First-principles data

Formula, Space group, System, Theory, Ionization potential [eV]
monoclinic SnGeSi, Cm, "(010) facet, 8.4 Å film, hydrogen-capped", DFT-HSE06, 5.02